compound, space group, case, functional, (+1/0) donor level above the valence band [eV], (+1/0) donor level below the conduction band [eV], (0/-1) acceptor level above the valence band [eV], (0/-1) acceptor level below the conduction band [eV]
Ca2BiO2(AsO4), Cmc21, Mo on As's site, HSE, 2.97, 1.56, 3.86, 0.66